With LAK + Landauer transport, we obtain for Ni at the (101̄2)[12̄10] symmetric tilt boundary in hexagonal close-packed Ru (substituting for Ru, 2.92 solute atoms per nm²) (remark: the same calculation in r2SCAN missed its lab check on pure metals' clean boundaries; may not be converged) a segregation-induced change in GB specific resistance of -0.045 fΩ m², an ASR (area-specific resistance) of 0.505 fΩ m², a mean electron reflection probability of 46.9 % and an areal Landauer conductance of 0.9275 ×10¹⁵ S/m².